crystal & symmetry & method & resistivity times mean free path along worst axis [×10⁻¹⁶ Ω m²] \\
\hline
NaPdHg & Imma & r2SCAN & 19.6 \\
monoclinic Ba3InN & C2/m, No. 12 & r2SCAN+rVV10 & 228 \\
Ca4Rh2CuZn & P-6m2 & r2SCAN+rVV10 & 22.3 \\
tetragonal ScMgTi2N & P4/mmm, No. 123 & r2SCAN & 28.3 \\
triclinic La4MgRu2 & P1, No. 1 & r2SCAN & 61.6 \\
orthorhombic Sr4Ag3In & Pmm2, No. 25 & r2SCAN & 36.7 \\
monoclinic MgNiAl3 & P21/m, No. 11 & r2SCAN & 16.3 \\
rhombohedral La3Rh8Pd & R-3m, No. 166 & r2SCAN & 23.3 \\